| Crystal | Symmetry | Case | Method | Remark | Result |
|---|---|---|---|---|---|
| Li2SiO3 | Cmc21 | (110) surface, 13.7 Å film | r²SCAN | - | surface energy per unit area 1.70 J/m^2 |
| ordered Hf0.5Ti0.5Si(010) | Pmc21, #26 | 15.4-Å-thick slab | r²SCAN+D3(BJ)-ATM+SOC | - | density of states within about 0.2 eV of the Fermi energy 0.578 states/eV per atom |
| Al3CuPt | P3m1, #156 | - | EAM (force field) | doubtful: it relaxed to a cell whose proportions differ from the given one's by over 8% | Voigt–Reuss–Hill shear modulus 12.62 GPa; Hill-averaged Young's modulus 36.12 GPa; single-crystal elastic constant C11 108.5 GPa; single-crystal elastic constant C12 99.77 GPa; single-crystal elastic constant C13 59.99 GPa; single-crystal elastic constant C33 130.8 GPa |
| ordered Mg0.5Cd0.5S | P4/mmm, #123 | S-site P (next to 2 Cd and 4 Mg), 1 of 16 replaced | r²SCAN | - | lattice constant a 3.792 angstrom; unit-cell edge length c 5.333 angstrom; average distance from the impurity site to the 6 nearest atoms 2.653 angstrom; relative change in volume per atom 0.170 % |